Within r²SCAN, SnFeLaSrO₆ (Pc, No. 7) (remark: not the ground state) is found to have a formation enthalpy of -2.61 eV atom⁻¹. Ti5Al2C2N (R-3m) was studied in r²SCAN, where its formation enthalpy equals -1.07 eV atom⁻¹. Within r²SCAN, GaMnZrC (P6̄m2, No. 187) is found to have a total magnetic moment per atom of 0.43 Bohr magnetons per atom. Within GGA-PBEsol, Ni₂Rh₅Re (I4/mmm, No. 139) (at 8 GPa) is found to have a volume per atom of 12.6 A^3/atom. Within vdW-DF-C09, Ni₃IrZr₂ (R3̄m, No. 166) is found to have a DOS within ~0.2 eV of EF of 0.901 states/eV per atom. Within GGA-PBEsol, SnSrCs₂GeS₄ (Cm, No. 8) is found to have a formation enthalpy of -1.11 eV atom⁻¹. Within PET-OMat-S (machine-learned potential), FeLaC₂ (Cc, No. 9) (remark: without LO-TO splitting) is found to have a top zone-centre optical mode of 1217 cm^-1. KHBr2 (I4/mcm) (+1.5% shear strain between [001] and [100]) was studied in r²SCAN, where its hole effective mass (harmonic mean over directions) equals 1.069 m₀, its E_strain equals 0.111 meV per atom and its shear stress τ equals 0.086 GPa. Within HSE, Bi₃Hg₄Cs (P4/mmm, No. 123) (remark: doubtful) is found to have a DOS within ~0.2 eV of EF of 0.321 states/eV per atom. Within MGGAC, ZnHg₂SnTe₄ (P4̄m2, No. 115) is found to have an effective mass of electrons of 0.21 m₀. In₂Au₃Pd₂ (C2/m, No. 12) was studied in MACE-MPA-0 (machine-learned potential), where its VRH shear modulus G equals 19.37 GPa, its Young's modulus (Voigt–Reuss–Hill average) equals 54.75 GPa, its Voigt-Reuss-Hill Poisson ratio ν_VRH equals 0.413, its polycrystalline longitudinal sound velocity equals 3.120 km s⁻¹, its vt (polycrystal) equals 1.199 km s⁻¹ and its Debye characteristic temperature from elastic data equals 153.9 K. Within GGA-PBEsol, Cu₂YBaGe₂ (P3̄m1, No. 164) is found to have a DOS within ~0.2 eV of EF of 0.423 states/eV per atom. A 2D sheet of Sn₂SeTe (-1% biaxial strain in its plane) was studied in vdW-DF3-opt2, where its EA equals 3.58 eV. Cd₄S₂SeTe (P4̄m2, No. 115) was studied in GGA-PBEsol, where its effective mass of electrons equals 0.07 m₀. Within rev-vdW-DF2, C₄H₁₂Br₆O₄Ta₂ (P1̄, No. 2) (at 1.5 GPa) is found to have a calculated band gap Eg of 2.45 eV. InPbCsBr₅Cl (P1, No. 1) was studied in mTASK, where its effective mass of electrons equals 2.46 m₀. Within GGA-PBEsol, PbSnMgTe3 (Imm2) is found to have a volume per atom of 30.1 A^3/atom. BiYMg₂O₆ (R3, No. 146) was studied in r²SCAN, where its formation enthalpy equals -2.54 eV atom⁻¹. RuCeAsO (P4/nmm, No. 129) was studied in r²SCAN, where its elastic constant C13 equals 73.03 GPa, its elastic constant C33 equals 107.0 GPa, its elastic constant C44 equals 49.92 GPa, its largest local spin magnetic moment μ_spin equals 0.725 Bohr magnetons, its Voigt-Reuss-Hill Poisson ratio ν_VRH equals 0.273 and its polycrystalline longitudinal sound velocity equals 4.752 km s⁻¹. CoFeY₂Ge₄ (C2, No. 5) (+2.25% biaxial strain in the (001) plane) was studied in r²SCAN, where its first-shell Fe bond distance (max.) equals 2.390 angstrom and its out-of-plane strain normal to (001) equals -2.444 %. Within r²SCAN, Mg2ZnBN3 (P63/mmc) (-0.75% biaxial strain in the (0001) plane) is found to have an effective mass of electrons of 0.25 m₀. Zn₄RuY (F4̄3m, No. 216) was studied in PET-OMAD-S (machine-learned potential), where its formation enthalpy equals -0.31 eV atom⁻¹. Ir₂NpSi₂ (P4/nmm, No. 129) was studied in GGA-PBEsol (remark: not the ground state), where its lattice parameter along the a axis equals 4.081 angstrom, its unit-cell parameter c equals 9.812 angstrom, its density equals 13.77 g/cc, its mean NN distance equals 2.522 angstrom, its shortest Np–X distance (X in the first shell) equals 3.093 angstrom and its first-shell Np bond distance (max.) equals 3.246 angstrom. Within GGA-PBEsol, CuLaS₂ (P6₃/mmc, No. 194) is found to have an E_onset (α = 10 μm⁻¹) of 2.632 eV, a R(589 nm) of 23.41 %, an index of refraction at 589 nm of 2.874, an extinction coefficient at 589 nm of 0.010, an index of refraction at 193 nm of 1.857 and an extinction coefficient at 193 nm of 1.921.